DFT results

compound  symmetry  system  method  remark  result
scheelite-type lutetium orthovanadate  I4₁/a  Dy-for-Lu substitution (Dy_Lu), dopant: Dy, 25%  DFT-r2SCAN  -  net spin moment of the cell 5 μB; largest spin moment on one atom 4.859 μB
GeHfO₃  R3m  Al-for-Ge substitution (Al_Ge), 1 in every 7 substituted  r2SCAN+D3(BJ)-ATM  -  computed widest gap near the Fermi level 1.853 eV; computed gap between filled and empty levels 1.853 eV
Pd₃S₄  Fd3̄m  neutral Pd interstitial (Pdᵢ), S-rich case, periodic cell with 56 atoms  r2SCAN+rVV10  doubtful  defect formation energy 1.60 eV
VWTa₂S₈  P3m1  As-for-S substitution (As_S) (site 6 of 8), 1 in every 24 substituted  PBEsol+DMFT  -  largest lasting moment of a d shell in the paramagnet 0.552 μB; largest instantaneous moment of a d shell 1.830 μB